Calculated properties

| Formula | Space group | Method | Remark | Result |
|---|---|---|---|---|
| C3Mo2Ti2 | C2/m | DFT-r2SCAN | - | E_surf for the lowest-energy termination of the most easily formed face 1.99 J/m²; work function of the most stable termination of the lowest-energy surface 4.00 eV |
| Hf3MnN(110) slab | Cmcm | DFT-r2SCAN | - | surface energy 2.11 J/m² |
| BiGa15Ir24La8(001) slab | Cmm2 | DFT-r2SCAN | - | surface energy 1.62 J/m² |
| Ni2Re | Immm | DFT-r2SCAN | - | total magnetic moment per atom 0.00 μB/atom |
| B3Co10Sn | Fm-3m | DFT-r2SCAN | - | B_0 224 GPa |
| Ag2MgS4Si | I-42m | DFT-HSE06 | - | computed minimum vertical gap between the valence and conduction bands 2.73 eV; computed energy gap including spin-orbit interaction 2.61 eV; crystal density 3.76 g/cm3; energy above the convex hull of competing phases 14 meV/atom |
| La4N2Se3 | C2/c | DFT-HSE06 | - | computed minimum vertical gap between the valence and conduction bands 2.41 eV |
| AuInTe2 | I-42d | r2SCAN+rVV10 | - | B_0 52 GPa |
| La2PdO4 | Cmce | DFT-r2SCAN | - | computed band gap E_g 0.37 eV |
| diiodine hexaoxide (IO3) | P-1 | optB88-vdW | - | atomic volume 14.0 Å3/atom |
| FeO6SbV | P42nm | r2SCAN+U | the magnetic order is undecided | total magnetic moment per atom 0.00 μB/atom |
| CuInTeS | Cc | HSE06+D3 | - | E_f -0.45 eV per atom |
| GaZn(061) slab | Cmcm | DFT-r2SCAN | - | surface energy 0.57 J/m² |
| Ca2GeO4 | Imma | r2SCAN+rVV10 | - | total magnetic moment per atom 0.00 μB/atom |
| InAl3As4 | P-43m | DFT-HSE06 | - | E_f -0.54 eV per atom |
| B2Gd3N4(101) slab | Immm | DFT-r2SCAN | - | work function φ 2.74 eV |